Computed values

| Formula | Space group | System | Method | Result | experiment |
|---|---|---|---|---|---|
| In3Hf6N4 | P-6m2 | (0001) surface, slab: large | BEEF-vdW, on RPBE's structures | ΔE_ads of H* (DFT, BEEF-vdW) 0.27 eV | - |
| Cd15Zn16AlPTe31 | Cm | (111) surface | DFT (r2SCAN) | surface energy per unit area 0.3 J/m2 | - |
| ordered In0.25Ga1.75O3 | P-1 | start: r²SCAN | GW (G0W0@r2SCAN) | calculated energy band gap 4.7 eV | - |
| O4 Ta1 V1 | P-42_1m | - | r2SCAN+rVV10 | highest magnetic moment on any atom 1.49 μB; saturation magnetization 0.00 T; FM stabilisation energy against the most favourable competing order -3 meV per magnetic atom | - |
| Ba2Ta7O9S | P4/nmm | - | DFT (r2SCAN) | formation enthalpy -2.5 eV/atom | - |
| Ba7 Ca8 O16 Sn1 | Pmn2_1 | compare: mixture | RPBE against the same mixture relaxed again | RPBE formation energy with respect to the mixture of competing phases 63 meV atom⁻¹ | - |
| Cd4Ta2O9 | P-3c1 | (0001) surface | DFT (r2SCAN) | surface energy per unit area 0.6 J/m2 | - |
| Cs1 Si6 Ta24 Te24 | P4/m | - | r2SCAN+rVV10 | elastic shear modulus 13 GPa; elastic modulus (E) 34 GPa | - |
| Cd1 F7 Pm1 Sr1 | P-1 | (01-10) facet | r2SCAN+rVV10 | surface energy per unit area 0.8 J/m2 | - |
| monoclinic LaBiOS2 | - | - | r2SCAN+rVV10 | volumetric mass density 6.22 g cm⁻³; energy relative to the most stable decomposition products -6 meV atom⁻¹; cohesive energy of the solid 5.14 eV/atom | - |
| Na2 O7 W2 | P2_1/c | - | hybrid DFT (HSE06) | calculated smallest direct band-gap energy E_g,dir 4.26 eV | - |
| RbThZrP3 | P21/m | - | HSEsol | calculated smallest direct band-gap energy E_g,dir 0.65 eV; calculated band gap including spin-orbit coupling 0.57 eV; volumetric mass density 5.43 g cm⁻³; energy relative to the most stable decomposition products 111 meV atom⁻¹ | - |
| TiFeCo | Imma | (101) surface | DFT (r2SCAN) | surface energy per unit area 2.6 J/m2 | - |
| Sc2GeSe4 | Fd-3m | no spin | r2SCAN+rVV10 | volume per atom 25 Å3/atom | - |
| Ba1 Cu1 Pt4 | P-6m2 | - | DFT (r2SCAN) | elastic shear modulus 62 GPa; elastic modulus (E) 163 GPa | - |
| S2 Ta1 | Ama2 | - | r2SCAN+rVV10 | formation enthalpy -1.2 eV/atom | S2 Ta1 (hexagonal): formation enthalpy -354 kJ/mol (298 K) |